First-principles data

Compound; Case; Theory; Remark; ΔE of incorporation (negative = energetically favorable) [eV]
clean silicon (001) 2×1 surface under an equibiaxial in-plane strain of −3.0%; reaction S (adatom) + Si (top layer) → S (top layer) + Si (adatom) (incorporation of an adatom), 2.22 nm² simulation cell; r2SCAN+rVV10; not checked against measurements; 0.21
clean (110) surface of InAs; reaction Mg (adatom) + In (top layer) → Mg (top layer) + In (adatom) (incorporation of an adatom), 1.57 nm² simulation cell; HSE06-D3(BJ)//r2SCAN+rVV10; "not checked against measurements; includes a rearrangement of the surface"; -0.76
clean InAs(110); reaction Be (adatom) + In (top layer) → Be (top layer) + In (adatom) (incorporation of an adatom), 1.57 nm² cell; r2SCAN+rVV10; not checked against measurements; -1.83